{"formula": "Pb3TaSn2O9", "sg": "P-3m1", "xc": "MVS", "calculated electronic band gap [eV]": 0.00}
{"formula": "Sr2Ca2Bi2Se", "sg": "I4/mmm", "case": "pressure: 2 GPa", "xc": "DFT-HSE06", "strong optical absorption onset E_onset at 10 μm⁻¹ [eV]": 1.613, "reflectance R at λ = 589 nm [%]": 36.53, "RI at 589 nm": 3.771, "k (589 nm)": 1.002, "RI at 193 nm": 0.983, "k (193 nm)": 1.567}
{"formula": "SrPb2Te3", "sg": "P-3m1", "xc": "DFT (LDA)", "directional harmonic mean hole mass ⟨1/mh*⟩⁻¹ [m_0]": 0.202, "Voigt–Reuss–Hill shear modulus [GPa]": 25.18, "Young's modulus E in the Hill approximation [GPa]": 63.82, "C11 [GPa]": 77.11, "C12 [GPa]": 21.80}
{"formula": "K2TlPO4", "sg": "Imm2", "xc": "MACE-MPA-0 (machine-learned potential)", "atomic volume [A^3/atom]": 18.2}